Calculated properties

Formula  Case  Theory  Remark  Result
Si0.5Ge0.5(100)-(2×1), with one Cl on each dimer atom  one impact of a neutral 25 eV Ar atom, incident along the normal, aimed at a point 0.1 Å from the middle of the widest gap between the top atoms, on a line that passes 1.85 Å from Ge 1.2 Å below the top and 0.23 Å from Ge 2.5 Å below the top, slab at 0 K, depths below the host's highest atom, negative above it  r²SCAN molecular dynamics  one trajectory, not a mean  kinetic energy of the slab (at 37.1 fs) 0.23 eV; kinetic energy of the slab (at 43.3 fs) 0.28 eV; kinetic energy of the slab (at 57.2 fs) 4.11 eV; kinetic energy of the slab (at 70.1 fs) 14.53 eV; kinetic energy of the slab (at 129.8 fs) 7.32 eV; kinetic energy of the slab (at 183.8 fs) 2.48 eV
bare Cu(111)  one impact of a neutral 75 eV Ar atom, incident along the normal, aimed at a point 0.1 Å from the highest Cu atom, on a line that passes 0.10 Å from Cu at the top and 1.36 Å from Cu 2.1 Å below the top, slab at 0 K, depths below the host's highest atom, negative above it  r²SCAN molecular dynamics  the pseudopotentials make the closest collision's repulsion too high; one trajectory, not a mean  kinetic energy of the slab (at 24.4 fs) 60.25 eV; kinetic energy of the slab (at 35.3 fs) 51.64 eV; kinetic energy of the slab (at 46.5 fs) 46.27 eV; kinetic energy of the slab (at 58.3 fs) 43.89 eV; kinetic energy of the slab (at 69 fs) 39.21 eV; kinetic energy of the slab (at 80 fs) 35.90 eV
bare Pt(111)  one impact of a neutral 14.3 eV Xe atom, incident at 45° from the normal, on a line that passes 1.71 Å from Pt at the top and 0.47 Å from Pt at the top, slab at 0 K, depths below the host's highest atom, negative above it  r²SCAN molecular dynamics  one trajectory, not a mean  kinetic energy of the slab (at 245.1 fs) 2.11 eV; kinetic energy of the slab (at 290 fs) 2.34 eV
bare Si(100)-p(2×2) surface with asymmetric dimers  one impact of a neutral 50 eV Ar atom, 0° off-normal, 0 K slab, initial line of flight 1.79 Å from Si in the top layer and 0.84 Å from Si at z = 1.4 Å, depth z positive into the slab from the outermost host atom  r²SCAN molecular dynamics  one trajectory, not a mean  kinetic energy of the slab (at 27.3 fs) 6.53 eV; kinetic energy of the slab (at 74.9 fs) 20.26 eV; kinetic energy of the slab (at 207 fs) 11.38 eV; kinetic energy of the slab (at 279 fs) 10.06 eV; kinetic energy of the slab (at 357 fs) 11.86 eV; kinetic energy of the slab (at 399 fs) 11.34 eV